First-principles data

gas-phase reaction MoCl5 + Si(NH2)4 → Mo(NHSi(NH2)3)Cl4 + HCl, second reactant: a molecular model of an amino group; surface modeled: silicon nitride by transition-state theory with Eckart tunneling on PW6B95-D3(BJ)//ωB97X-D3(BJ) (ωB97X-V for some structures) (remark: not checked against measurements; another of the model's groups binds in the highest saddle, which may lie too low; overstated, as the saddle lies below the reactants) → log10 k at 100 °C (high-pressure limit, k in cm³ molecule⁻¹ s⁻¹) -14.1, log10 k at 200 °C (high-pressure limit, k in cm³ molecule⁻¹ s⁻¹) -14.5, log10 k at 300 °C (high-pressure limit, k in cm³ molecule⁻¹ s⁻¹) -14.8, log10 k at 400 °C (high-pressure limit, k in cm³ molecule⁻¹ s⁻¹) -15.0
gas-phase abstraction Ir(EtCp)(cod) + CH3 → Ir(cyclo[C(CH2CH2)CHCHCHCH])(cod) + CH4, cod: 1,5-cyclooctadiene by transition-state theory with Eckart tunneling on ωB97M-V//ωB97X-D3(BJ) (remark: not checked against measurements) → log10 k at 100 °C (high-pressure limit, k in cm³ molecule⁻¹ s⁻¹) -20.3, log10 k at 200 °C (high-pressure limit, k in cm³ molecule⁻¹ s⁻¹) -19.1, log10 k at 300 °C (high-pressure limit, k in cm³ molecule⁻¹ s⁻¹) -18.1, log10 k at 400 °C (high-pressure limit, k in cm³ molecule⁻¹ s⁻¹) -17.4
gas-phase reaction WCl5 + Si(OOH)(OSiH3)3 → W(OOSi(OSiH3)3)Cl4 + HCl, second reactant: a molecular model of a hydroperoxide; surface modeled: silica by transition-state theory with Eckart tunneling on PBE0-D3(BJ)//ωB97X-D3(BJ) (remark: not checked against measurements; strong spin-orbit coupling is left out) → log10 k at 100 °C (high-pressure limit, k in cm³ molecule⁻¹ s⁻¹) -16.4, log10 k at 200 °C (high-pressure limit, k in cm³ molecule⁻¹ s⁻¹) -16.4, log10 k at 300 °C (high-pressure limit, k in cm³ molecule⁻¹ s⁻¹) -16.3, log10 k at 400 °C (high-pressure limit, k in cm³ molecule⁻¹ s⁻¹) -16.3
gas-phase protolysis Ru(EtCp)2 + CH3OH → Ru(CH3O)(EtCp) + EtCpH, EtCpH: 1-ethylcyclopentadiene by transition-state theory with Eckart tunneling on PBE0-D3(BJ)//ωB97X-D3(BJ) (remark: the same calculation in ωB97M-V missed its lab check on rates) → log10 k at 100 °C (high-pressure limit, k in cm³ molecule⁻¹ s⁻¹) -42.8, log10 k at 200 °C (high-pressure limit, k in cm³ molecule⁻¹ s⁻¹) -35.6, log10 k at 300 °C (high-pressure limit, k in cm³ molecule⁻¹ s⁻¹) -31.6, log10 k at 400 °C (high-pressure limit, k in cm³ molecule⁻¹ s⁻¹) -29.0
gas-phase oxidative addition of HCl to IrCl3 to form IrHCl4 by transition-state theory with Eckart tunneling on PBE0-D3(BJ)//ωB97X-D3(BJ) (remark: the same calculation in ωB97M-V missed its lab check on rates; may be far slower at low pressure; strong spin-orbit coupling is left out) → log10 k at 100 °C (high-pressure limit, k in cm³ molecule⁻¹ s⁻¹) -11.9, log10 k at 200 °C (high-pressure limit, k in cm³ molecule⁻¹ s⁻¹) -12.2, log10 k at 300 °C (high-pressure limit, k in cm³ molecule⁻¹ s⁻¹) -12.3, log10 k at 400 °C (high-pressure limit, k in cm³ molecule⁻¹ s⁻¹) -12.4
gas-phase oxidative addition of CH3CH2I to RhCl(CO)2 to form Rh(C2H5)ClI(CO)2 by transition-state theory with Eckart tunneling on ωB97M-V//ωB97X-D3(BJ) (remark: this method missed its lab check on rates; may be far slower at low pressure; backside and radical paths weren't searched) → log10 k at 100 °C (high-pressure limit, k in cm³ molecule⁻¹ s⁻¹) -17.7, log10 k at 200 °C (high-pressure limit, k in cm³ molecule⁻¹ s⁻¹) -17.2, log10 k at 300 °C (high-pressure limit, k in cm³ molecule⁻¹ s⁻¹) -16.8, log10 k at 400 °C (high-pressure limit, k in cm³ molecule⁻¹ s⁻¹) -16.6
the gas-phase abstraction Ir(MeCp)(chd) + O → Ir(cyclo[C(CH2)CHCHCHCH])(chd) + OH, chd: 1,3-cyclohexadiene by transition-state theory with Eckart tunneling on r²SCAN-D4//ωB97X-D3(BJ) (remark: not checked against measurements; a lower saddle may exist) → log10 k at 100 °C (high-pressure limit, k in cm³ molecule⁻¹ s⁻¹) -9.2, log10 k at 200 °C (high-pressure limit, k in cm³ molecule⁻¹ s⁻¹) -9.2, log10 k at 300 °C (high-pressure limit, k in cm³ molecule⁻¹ s⁻¹) -9.2, log10 k at 400 °C (high-pressure limit, k in cm³ molecule⁻¹ s⁻¹) -9.3
the gas-phase reaction HfI4 + HOSiH2OSiH2OH → Hf(OSiH2OSiH2OH)I3 + HI, path: proton relay through the neighboring OH; second reactant: a molecular model of a pair of neighbouring silanols; surface modeled: silica by transition-state theory with Eckart tunneling on ωB97M-V//ωB97X-D3(BJ) (remark: not checked against measurements; the direct proton transfer may be lower; overstated, as the saddle lies below the reactants) → log10 k at 100 °C (high-pressure limit, k in cm³ molecule⁻¹ s⁻¹) -12.6, log10 k at 200 °C (high-pressure limit, k in cm³ molecule⁻¹ s⁻¹) -13.4, log10 k at 300 °C (high-pressure limit, k in cm³ molecule⁻¹ s⁻¹) -13.9, log10 k at 400 °C (high-pressure limit, k in cm³ molecule⁻¹ s⁻¹) -14.2
gas-phase silylation Ta((CH3)3CN)(N(CH3)2)3 + SiH4 → Ta((CH3)3CN)(N(CH3)2)2(SiH3) + HN(CH3)2 by transition-state theory with Eckart tunneling on r²SCAN-D4//ωB97X-D3(BJ) (remark: not checked against measurements) → log10 k at 100 °C (high-pressure limit, k in cm³ molecule⁻¹ s⁻¹) -28.0, log10 k at 200 °C (high-pressure limit, k in cm³ molecule⁻¹ s⁻¹) -24.7, log10 k at 300 °C (high-pressure limit, k in cm³ molecule⁻¹ s⁻¹) -22.6, log10 k at 400 °C (high-pressure limit, k in cm³ molecule⁻¹ s⁻¹) -21.0
WOF4 + HI → WOF3I + HF (gas-phase protonolysis) by transition-state theory with Eckart tunneling on CCSD(T)//ωB97X-D3(BJ) (remark: the same calculation in ωB97M-V missed its lab check on rates; its basis overbinds saddles with such heavy atoms, so the barrier is probably too low) → log10 k at 100 °C (high-pressure limit, k in cm³ molecule⁻¹ s⁻¹) -21.4, log10 k at 200 °C (high-pressure limit, k in cm³ molecule⁻¹ s⁻¹) -19.6, log10 k at 300 °C (high-pressure limit, k in cm³ molecule⁻¹ s⁻¹) -18.5, log10 k at 400 °C (high-pressure limit, k in cm³ molecule⁻¹ s⁻¹) -17.6
RhCl(PF3)2 + HCOOH → Rh(HCOO)(PF3)2 + HCl (gas-phase protonolysis) by transition-state theory with Eckart tunneling on PBE0-D3(BJ)//ωB97X-D3(BJ) (remark: the same calculation in ωB97M-V missed its lab check on rates; overstated, as the saddle lies below the reactants) → log10 k at 100 °C (high-pressure limit, k in cm³ molecule⁻¹ s⁻¹) -11.6, log10 k at 200 °C (high-pressure limit, k in cm³ molecule⁻¹ s⁻¹) -12.3, log10 k at 300 °C (high-pressure limit, k in cm³ molecule⁻¹ s⁻¹) -12.8, log10 k at 400 °C (high-pressure limit, k in cm³ molecule⁻¹ s⁻¹) -13.0
gas-phase reaction Al(CH3)3 + SiH3OH → Al(OSiH3)(CH3)2 + CH4, second reactant: a molecular model of a lone silanol, in its smallest model; surface modeled: silica by transition-state theory with Eckart tunneling on CCSD(T)//ωB97X-D3(BJ) (remark: not checked against measurements; overstated, as the saddle lies below the reactants) → log10 k at 100 °C (high-pressure limit, k in cm³ molecule⁻¹ s⁻¹) -11.9, log10 k at 200 °C (high-pressure limit, k in cm³ molecule⁻¹ s⁻¹) -12.4, log10 k at 300 °C (high-pressure limit, k in cm³ molecule⁻¹ s⁻¹) -12.7, log10 k at 400 °C (high-pressure limit, k in cm³ molecule⁻¹ s⁻¹) -12.9
gas-phase protolysis MoO2Cl2 + CH3CH(CH3)OH → MoO2(CH3CH(CH3)O)Cl + HCl by transition-state theory with Eckart tunneling on CCSD(T)//ωB97X-D3(BJ) (remark: the same calculation in ωB97M-V missed its lab check on rates; its basis overbinds saddles with such heavy atoms, so the barrier is probably too low) → log10 k at 100 °C (high-pressure limit, k in cm³ molecule⁻¹ s⁻¹) -17.8, log10 k at 200 °C (high-pressure limit, k in cm³ molecule⁻¹ s⁻¹) -17.3, log10 k at 300 °C (high-pressure limit, k in cm³ molecule⁻¹ s⁻¹) -17.0, log10 k at 400 °C (high-pressure limit, k in cm³ molecule⁻¹ s⁻¹) -16.8
abstraction reaction In(CH3)3 + OH → In(CH2)(CH3)2 + H2O in the gas phase by transition-state theory with Eckart tunneling on ωB97M-V//ωB97X-D3(BJ) (remark: in ωB97M-V at 300 °C it's limited by collisions, so only an upper bound; overstated, as the saddle lies below the reactants) → log10 k at 100 °C (high-pressure limit, k in cm³ molecule⁻¹ s⁻¹) -9.3, log10 k at 200 °C (high-pressure limit, k in cm³ molecule⁻¹ s⁻¹) -9.2, log10 k at 300 °C (high-pressure limit, k in cm³ molecule⁻¹ s⁻¹) -9.3, log10 k at 400 °C (high-pressure limit, k in cm³ molecule⁻¹ s⁻¹) -9.5
the gas-phase abstraction SiH2(CH3)2 + OH → SiH2(CH2)(CH3) + H2O by transition-state theory with Eckart tunneling on CCSD(T)//ωB97X-D3(BJ) (remark: this method's rates of abstraction were about tenfold off measurements) → log10 k at 100 °C (high-pressure limit, k in cm³ molecule⁻¹ s⁻¹) -13.5, log10 k at 200 °C (high-pressure limit, k in cm³ molecule⁻¹ s⁻¹) -13.2, log10 k at 300 °C (high-pressure limit, k in cm³ molecule⁻¹ s⁻¹) -13.0, log10 k at 400 °C (high-pressure limit, k in cm³ molecule⁻¹ s⁻¹) -12.8
the gas-phase reaction Hf(CH3O)3Cp + Si(OH)(CH3)(OSiH3)2 → Hf(OSi(CH3)(OSiH3)2)(CH3O)3 + CpH, second reactant: a molecular model of a silanol beside a methyl; surface modeled: a low-k organosilicate by transition-state theory with Eckart tunneling on ωB97M-V//ωB97X-D3(BJ) (remark: not checked against measurements; another of the model's groups binds in the highest saddle, which may lie too low) → log10 k at 100 °C (high-pressure limit, k in cm³ molecule⁻¹ s⁻¹) -21.7, log10 k at 200 °C (high-pressure limit, k in cm³ molecule⁻¹ s⁻¹) -21.1, log10 k at 300 °C (high-pressure limit, k in cm³ molecule⁻¹ s⁻¹) -20.6, log10 k at 400 °C (high-pressure limit, k in cm³ molecule⁻¹ s⁻¹) -20.2
gas-phase reaction SiCl3(CH2CH2CH3) + HOSiH2OSiH2OH → SiCl2(CH2CH2CH3)(OSiH2OSiH2OH) + HCl, path: proton relay through the neighboring OH; second reactant: a molecular model of a pair of neighbouring silanols; surface modeled: silica by transition-state theory with Eckart tunneling on ωB97M-V//ωB97X-D3(BJ) (remark: not checked against measurements; the direct proton transfer may be lower; part of the path wasn't followed, so the barrier may be higher) → log10 k at 100 °C (high-pressure limit, k in cm³ molecule⁻¹ s⁻¹) -26.2, log10 k at 200 °C (high-pressure limit, k in cm³ molecule⁻¹ s⁻¹) -24.4, log10 k at 300 °C (high-pressure limit, k in cm³ molecule⁻¹ s⁻¹) -23.1, log10 k at 400 °C (high-pressure limit, k in cm³ molecule⁻¹ s⁻¹) -22.3
gas-phase silylation Si(CH3)3(N(CH3)2) + Si2H6 → CH3N(CH3)Si(CH3)2SiH3 + SiH3CH3 by transition-state theory with Eckart tunneling on PBE0-D3(BJ)//ωB97X-D3(BJ) (remark: not checked against measurements) → log10 k at 100 °C (high-pressure limit, k in cm³ molecule⁻¹ s⁻¹) -60.6, log10 k at 200 °C (high-pressure limit, k in cm³ molecule⁻¹ s⁻¹) -51.2, log10 k at 300 °C (high-pressure limit, k in cm³ molecule⁻¹ s⁻¹) -45.0, log10 k at 400 °C (high-pressure limit, k in cm³ molecule⁻¹ s⁻¹) -40.6
gas-phase silylation Ir(acac)(CO)2 + SiH4 → Ir(SiH3)(CO)2 + Hacac, Hacac: acetylacetone (enol), acac: acetylacetonate by transition-state theory with Eckart tunneling on PW6B95-D3(BJ)//ωB97X-D3(BJ) (remark: not checked against measurements) → log10 k at 100 °C (high-pressure limit, k in cm³ molecule⁻¹ s⁻¹) -28.9, log10 k at 200 °C (high-pressure limit, k in cm³ molecule⁻¹ s⁻¹) -25.3, log10 k at 300 °C (high-pressure limit, k in cm³ molecule⁻¹ s⁻¹) -23.0, log10 k at 400 °C (high-pressure limit, k in cm³ molecule⁻¹ s⁻¹) -21.4
gas-phase oxygen transfer Ru(PhEt) + N2O → RuO(PhEt) + N2, PhEt: ethylbenzene by transition-state theory with Eckart tunneling on PBE0-D3(BJ)//ωB97X-D3(BJ) (ωB97X-V for some structures) (remark: the same calculation in ωB97M-V missed its lab check on rates; a lower saddle may exist; needs a change of spin, so may be far slower; overstated, as the saddle lies below the reactants) → log10 of the high-pressure-limit rate constant (cm³ molecule⁻¹ s⁻¹) for the triplet pathway at 100 °C -11.4, log10 of the high-pressure-limit rate constant (cm³ molecule⁻¹ s⁻¹) for the triplet pathway at 200 °C -12.0, log10 of the high-pressure-limit rate constant (cm³ molecule⁻¹ s⁻¹) for the triplet pathway at 300 °C -12.4, log10 of the high-pressure-limit rate constant (cm³ molecule⁻¹ s⁻¹) for the triplet pathway at 400 °C -12.6
metathesis reaction SiBr4 + SiH3N(CH3)2 → SiBr3N(CH3)2 + SiH3Br in the gas phase by transition-state theory with Eckart tunneling on ωB97M-V//ωB97X-D3(BJ) (remark: not checked against measurements; part of the path wasn't followed, so the barrier may be higher) → log10 k at 100 °C (high-pressure limit, k in cm³ molecule⁻¹ s⁻¹) -26.7, log10 k at 200 °C (high-pressure limit, k in cm³ molecule⁻¹ s⁻¹) -24.5, log10 k at 300 °C (high-pressure limit, k in cm³ molecule⁻¹ s⁻¹) -23.0, log10 k at 400 °C (high-pressure limit, k in cm³ molecule⁻¹ s⁻¹) -21.9
gas-phase formation of Rh(SiH3)(PF3)2 and HCl from RhCl(PF3)2 and SiH4 by silylation by transition-state theory with Eckart tunneling on PW6B95-D3(BJ)//ωB97X-D3(BJ) (remark: not checked against measurements) → log10 k at 100 °C (high-pressure limit, k in cm³ molecule⁻¹ s⁻¹) -15.0, log10 k at 200 °C (high-pressure limit, k in cm³ molecule⁻¹ s⁻¹) -14.5, log10 k at 300 °C (high-pressure limit, k in cm³ molecule⁻¹ s⁻¹) -14.2, log10 k at 400 °C (high-pressure limit, k in cm³ molecule⁻¹ s⁻¹) -13.9
the gas-phase reaction Al(CH3CH(CH3)O)(CH3)2 + Si(NH2)(OSiH3)3 → Al(NHSi(OSiH3)3)(CH3CH(CH3)O)(CH3) + CH4, second reactant: a molecular model of an amino group on oxide; surface modeled: silicon oxynitride by transition-state theory with Eckart tunneling on PW6B95-D3(BJ)//ωB97X-D3(BJ) (remark: not checked against measurements; overstated, as the saddle lies below the reactants) → log10 k at 100 °C (high-pressure limit, k in cm³ molecule⁻¹ s⁻¹) -18.0, log10 k at 200 °C (high-pressure limit, k in cm³ molecule⁻¹ s⁻¹) -18.1, log10 k at 300 °C (high-pressure limit, k in cm³ molecule⁻¹ s⁻¹) -18.2, log10 k at 400 °C (high-pressure limit, k in cm³ molecule⁻¹ s⁻¹) -18.2
gas-phase formation of CH3OSi(OCH3)(SiH3)OCH3 and SiH3OCH3 from Si(OCH3)4 and Si2H6 by silylation by transition-state theory with Eckart tunneling on ωB97M-V//ωB97X-D3(BJ) (remark: not checked against measurements) → log10 k at 100 °C (high-pressure limit, k in cm³ molecule⁻¹ s⁻¹) -41.0, log10 k at 200 °C (high-pressure limit, k in cm³ molecule⁻¹ s⁻¹) -35.5, log10 k at 300 °C (high-pressure limit, k in cm³ molecule⁻¹ s⁻¹) -31.9, log10 k at 400 °C (high-pressure limit, k in cm³ molecule⁻¹ s⁻¹) -29.4
gas-phase reaction Si(OCH3)3(CH2CH2CH3) + Si(OH)2(OSiH3)2 → Si(OCH3)2(CH2CH2CH3)(OSi(OH)(OSiH3)2) + CH3OH, second reactant: a molecular model of a geminal silanol; surface modeled: silica by transition-state theory with Eckart tunneling on ωB97M-V//ωB97X-D3(BJ) (remark: not checked against measurements) → log10 k at 100 °C (high-pressure limit, k in cm³ molecule⁻¹ s⁻¹) -26.8, log10 k at 200 °C (high-pressure limit, k in cm³ molecule⁻¹ s⁻¹) -25.0, log10 k at 300 °C (high-pressure limit, k in cm³ molecule⁻¹ s⁻¹) -23.8, log10 k at 400 °C (high-pressure limit, k in cm³ molecule⁻¹ s⁻¹) -22.9
gas-phase reaction MoO2Br2 + SiH3OSiOSiH3 → MoO2(SiBr(OSiH3)2)Br, second reactant: a molecular model of a twofold Si, which is a silylene; surface modeled: silica by transition-state theory with Eckart tunneling on PW6B95-D3(BJ)//ωB97X-D3(BJ) (remark: not checked against measurements; in ωB97M-V at 300 °C it's limited by collisions, so only an upper bound; overstated, as the saddle lies below the reactants) → log10 k at 100 °C (high-pressure limit, k in cm³ molecule⁻¹ s⁻¹) -9.6, log10 k at 200 °C (high-pressure limit, k in cm³ molecule⁻¹ s⁻¹) -9.6, log10 k at 300 °C (high-pressure limit, k in cm³ molecule⁻¹ s⁻¹) -9.5, log10 k at 400 °C (high-pressure limit, k in cm³ molecule⁻¹ s⁻¹) -9.5
bimolecular gas-phase abstraction step Cl + In(CH3)3 → In(CH2)(CH3)2 + HCl by transition-state theory with Eckart tunneling on r²SCAN-D4//ωB97X-D3(BJ) (remark: overstated, as the saddle lies below the reactants; the pair may be trapped as a complex) → log10 k at 100 °C (high-pressure limit, k in cm³ molecule⁻¹ s⁻¹) -9.4, log10 k at 200 °C (high-pressure limit, k in cm³ molecule⁻¹ s⁻¹) -9.3, log10 k at 300 °C (high-pressure limit, k in cm³ molecule⁻¹ s⁻¹) -9.3, log10 k at 400 °C (high-pressure limit, k in cm³ molecule⁻¹ s⁻¹) -9.3
gas-phase silylation Rh(cod)Cp + SiH4 → Rh(SiH3)(cod) + CpH, cod: 1,5-cyclooctadiene by transition-state theory with Eckart tunneling on r²SCAN-D4//ωB97X-D3(BJ) (remark: not checked against measurements; one step's saddle wasn't found in DFT) → log10 k at 100 °C (high-pressure limit, k in cm³ molecule⁻¹ s⁻¹) -30.7, log10 k at 200 °C (high-pressure limit, k in cm³ molecule⁻¹ s⁻¹) -26.3, log10 k at 300 °C (high-pressure limit, k in cm³ molecule⁻¹ s⁻¹) -23.9, log10 k at 400 °C (high-pressure limit, k in cm³ molecule⁻¹ s⁻¹) -22.2
gas-phase abstraction Pt(CH3)2(cod) + H → Pt(cyclo[CH2CH2CHCHCH2CHCHCH])(CH3)2 + H2, cod: 1,5-cyclooctadiene by transition-state theory with Eckart tunneling on PW6B95-D3(BJ)//ωB97X-D3(BJ) (remark: not checked against measurements) → log10 k at 100 °C (high-pressure limit, k in cm³ molecule⁻¹ s⁻¹) -11.7, log10 k at 200 °C (high-pressure limit, k in cm³ molecule⁻¹ s⁻¹) -11.5, log10 k at 300 °C (high-pressure limit, k in cm³ molecule⁻¹ s⁻¹) -11.3, log10 k at 400 °C (high-pressure limit, k in cm³ molecule⁻¹ s⁻¹) -11.1
gas-phase abstraction WH2Cp2 + CH3 → WHCp2 + CH4 by transition-state theory with Eckart tunneling on r²SCAN-D4//ωB97X-D3(BJ) (remark: not checked against measurements; strong spin-orbit coupling is left out) → log10 k at 100 °C (high-pressure limit, k in cm³ molecule⁻¹ s⁻¹) -12.9, log10 k at 200 °C (high-pressure limit, k in cm³ molecule⁻¹ s⁻¹) -12.7, log10 k at 300 °C (high-pressure limit, k in cm³ molecule⁻¹ s⁻¹) -12.6, log10 k at 400 °C (high-pressure limit, k in cm³ molecule⁻¹ s⁻¹) -12.5
gas-phase formation of GeCl3SiH3 and SiH3Cl from GeCl4 and Si2H6 by silylation by transition-state theory with Eckart tunneling on CCSD(T)//ωB97X-D3(BJ) (remark: not checked against measurements; its basis overbinds saddles with such heavy atoms, so the barrier is probably too low) → log10 k at 100 °C (high-pressure limit, k in cm³ molecule⁻¹ s⁻¹) -47.7, log10 k at 200 °C (high-pressure limit, k in cm³ molecule⁻¹ s⁻¹) -40.6, log10 k at 300 °C (high-pressure limit, k in cm³ molecule⁻¹ s⁻¹) -35.9, log10 k at 400 °C (high-pressure limit, k in cm³ molecule⁻¹ s⁻¹) -32.6
metathesis reaction TaBr5 + SiH2Cl2 → TaHBr4 + SiHBrCl2 in the gas phase by transition-state theory with Eckart tunneling on PW6B95-D3(BJ)//ωB97X-D3(BJ) (remark: not checked against measurements) → log10 k at 100 °C (high-pressure limit, k in cm³ molecule⁻¹ s⁻¹) -23.3, log10 k at 200 °C (high-pressure limit, k in cm³ molecule⁻¹ s⁻¹) -21.6, log10 k at 300 °C (high-pressure limit, k in cm³ molecule⁻¹ s⁻¹) -20.5, log10 k at 400 °C (high-pressure limit, k in cm³ molecule⁻¹ s⁻¹) -19.7